Calculated properties

We ran a collision-limit estimate on PBE0-D3(BJ) on the gas-phase reaction [AlMe2(OMe)]2 → 2 AlMe2(OMe) (remark: not checked against measurements) and found that its log10 of an upper bound on the high-pressure rate constant in s⁻¹ (200 °C) is -5.8, its log10 of an upper bound on the high-pressure rate constant in s⁻¹ (300 °C) is -1.2 and its log10 of an upper bound on the high-pressure rate constant in s⁻¹ (400 °C) is 2.0.

When the reaction CH3* → CH2* + H* on Si-terminated NiSi2(111) precovered with 5.2 CH3 per nm² (A = 1.15 nm²) is calculated with optB88-vdW//rev-vdW-DF2 (remark: the same calculation in rev-vdW-DF2 missed its lab check on clean surfaces' barriers), the activation barrier from the adsorbed reactant is 1.72 eV, the reverse activation barrier from the separately adsorbed products is 0.85 eV and the energy of the transition state less that on the clean surface, both relative to the gas is 0.05 eV.

We ran optB88-vdW//rev-vdW-DF2 on SiH₂I bound to the Si-terminated (210) face of HfSi (unit cell with b < c < a) (remark: the same calculation in rev-vdW-DF2 missed its lab check; some starts fell apart, so it may be short-lived) and found that its formation energy (against SiH4(g), HI(g) and H2(g)) is -2.30 eV.

When the carbon–magnesium complex (C_{O}–Mg_{Ga}) in β-Ga₂O₃ [C2/m, #12] (charge 0, spin 1/2, on the O site with 3 Ga at a mean 1.91 Å and the Ga site with 6 O at a mean 2.00 Å, about C1 symmetry, nucleus: C with 1 O at 1.42 Å and 2 Ga at 1.93 to 2.02 Å, part of the defect and with the most spin) is calculated with DD-PBE0 on HSE06 geometries, the isotropic ¹³C hyperfine coupling a is 97.1 MHz, the axial ¹³C hyperfine coupling b (A∥ = a + 2b) is 66.6 MHz and the net spin on the atom (in its Voronoi cell) is 0.713 electrons.

We ran DD-PBE0 on HSE06 geometries on Ge on Ga's site next to Li on Ga's site in wurtzite GaN [P63mc] (charge 0, spin 1/2, about Cs symmetry, nucleus: Ge with 4 N at 1.83 to 1.89 Å, part of the defect, 5.12 Å from the atom with the most spin) and found that its quadrupole coupling eQVzz/h of ⁷³Ge is 21.7 MHz and its net spin on the atom (in its Voronoi cell) is 0.001 electrons.

When the step Ru(acac)2(CO)₂* → Ru(CH₃C(O)CHC(CH₂)O)(acac)(CO)₂* + H* on an Ru(101̄5) slab carrying 5.9 preadsorbed NH per nm² (1.69 nm² cell, acac: acetylacetonate) is calculated with harmonic transition-state theory on RPBE//rev-vdW-DF2 (remark: the search may have missed a lower arrangement of the layer; may be too fast, as any rise to the separated fragments isn't counted; the reactant is unbound in this method, so this means little), the log10 of the forward rate constant in s⁻¹ (200 °C) is 2.6, the log10 of the forward rate constant in s⁻¹ (300 °C) is 4.4 and the log10 of the forward rate constant in s⁻¹ (400 °C) is 5.6.

We ran rev-vdW-DF2 on H* on Mo(110) with 10.7 pre-adsorbed CO* per nm² (A = 1.12 nm²) and found that its shortest bond from adsorbate H to surface Mo is 1.90 Å.

We ran r2SCAN+rVV10 on rev-vdW-DF2 geometries on an ordered monolayer of the alcohol C18H38O (R-OH → RO* + ½ H2, R = octadecyl) on bare NiAl(110) (3.46 molecules per nm², 2 per cell) (remark: not checked against measurements) and found that its reaction energy per molecule (from the uncoated surface and the gas, negative if favourable) is -2.30 eV and its work function of the uncoated surface is 4.86 eV.

When the recoil ejection of F from the surface of HfO₂(1̄11) in its monoclinic phase, terminated by 2.3 terminal and 2.3 bridging OH per square nanometre, with HF then added at 0.8 per square nanometre (1.31 nm² slab at 0 K, F launched along the outward normal from 0.16 Å below the top atom, 1 bond to substrate Hf) is calculated with r2SCAN+rVV10 on r2SCAN geometries (remark: not checked against measurements), the frozen-atom removal energy (to take neutral F far away with every atom frozen) is 7.25 eV.

We ran transition-state theory on PBEsol with r2SCAN+rVV10's prefactor on a single Pt adatom at an A step (with a square microfacet) of Ag(111) (remark: the same calculation in r2SCAN+rVV10 missed its lab check on barriers; the adatom is metastable, as it's lower once it enters or rearranges the surface; only a scale, as the barrier is under 3 kT) and found that its rate per path of hopping on the terrace (100 °C) is 9.5e+10 s⁻¹, its rate per path of hopping on the terrace (250 °C) is 2e+11 s⁻¹ and its rate per path of hopping on the terrace (400 °C) is 3.1e+11 s⁻¹.

We ran rev-vdW-DF2 on Co(EtCp) adsorbed on Co/Si-terminated CoSi2(110) and found that its shortest bond from adsorbate Co to surface Si is 2.18 Å, its shortest bond from adsorbate Co to surface Co is 2.51 Å, its longest C-C bond length within the adsorbate is 1.52 Å and its longest Co-C bond length within the adsorbate is 2.10 Å.

When a single gas-phase pair of neutral La and Pb atoms (pair potential normalized to the Coulomb repulsion of the bare nuclei, lowest electronic state obtained) is calculated with scalar-relativistic r2SCAN (remark: not checked against measurements), the screening function (0.9 Å apart) is 0.00803, the screening function (1 Å apart) is 0.00569 and the screening function (1.1 Å apart) is 0.00406.

We ran r²SCAN on an H atom (neighbours Ga at 1.54 Å (which has 3 O), Zn at 2.23 Å (4 O); nearest O at 2.63 and 2.66 Å) at an O vacancy holding one H (charge 0; as H on metal; the missing O was bonded to 2 Ga and 1 Zn; nearest metals Ga at 1.6 Å, Zn at 2.1 Å, Ga at 2.8 Å, Ga at 3.1 Å and Ga at 3.2 Å) in amorphous Ga-Zn oxide (Ga:Zn = 5:1) (remark: not checked against measurements; a learned potential made the glass; this form is never the stable one in HSE06) and found that its isotropic ¹H hyperfine coupling is 6.8 MHz, its principal ¹H hyperfine value (smallest in size) is 5.6 MHz, its principal ¹H hyperfine value (middle in size) is 6.0 MHz and its principal ¹H hyperfine value (largest in size) is 8.7 MHz.

When gaseous Si(tBu)F3 (name: (tert-butyl)trifluorosilane) is calculated with binary-encounter-Bethe (BEB) theory on G0W0 levels//ωB97X-D3(BJ) (remark: not checked against measurements), the electron energy at the peak of the ionization cross section is 88 eV.

When a ferroelectric o-phase (Pca21) Hf₀.₅Zr₀.₅O₂ (001) layer between two grounded Ta-terminated TaN (111) contacts (monodomain ordered-alloy film 8 cation layers thick, rock-salt TaN strained into registry with it, atomically sharp interfaces, cubic fluorite taken as zero polarization, O added to the top interface at 1/2 per outermost cation, P_down state (away from the top electrode)) is calculated with LDA on r2SCAN+rVV10 geometries (remark: the same calculation in HSE06 missed its lab check; an electrode reconstructed), the electron barrier (interface that the polarization points away from) is 0.52 eV, the electron barrier (interface that the polarization points toward) is 1.50 eV, the hole barrier (interface that the polarization points away from) is 3.49 eV and the hole barrier (interface that the polarization points toward) is 2.51 eV.

We ran r2SCAN ΔSCF on HSE06 geometries on a Si atom (bonded to 2 Si at 2.33 Å and 2 Ge at 2.38 to 2.39 Å; 2.7 Å from the defect's centre; 7.8 Å into the Si0.5Ge0.5 from the interface) at interstitial H (charge -1; 7.5 Å into the Si0.5Ge0.5 from the interface) in a stack of pseudomorphic Si₀.₅Ge₀.₅/Si(001) (remark: atoms' shifts narrowly missed their lab check; one small model of the interface; the frozen core made Si's shifts 12% too large in test molecules) and found that its core-level Si 2p binding-energy shift (relative to the same atom without the defect) is -0.42 eV.